{"compound": "fluorinated wurtzite ZnO(10-10) with 11.9 F per nm²", "system": "surface Zn atom (bonded to 2 F and 2 O, and to O of the adsorbate; 1.0 Å below the adsorbate-free surface's top heavy atom) beside reacted hexafluoroacetylacetone (enol) (split into C5HF6O2 (on Zn) and H (on O)), adsorbed at an areal density of 0.75/nm²", "method": "r2SCAN ΔSCF on r2SCAN+rVV10 geometries", "remark": "its lab check passed, but had no case like this; the surface is metastable, as it has a lower form; other products may be lower", "ΔE_B(Zn 2p3/2) relative to the substrate line [eV]": 0.39, "initial-state contribution to the Zn 2p3/2 core-level shift relative to the substrate peak [eV]": -0.28, "screening component of the substrate-referenced zinc 2p3/2 binding-energy shift [eV]": 0.67}